Calculations on HfRuGe (hafnium ruthenium germanide) (No. 187) with r2SCAN yield a Debye temperature ΘD from the average sound velocity of 279.1 K.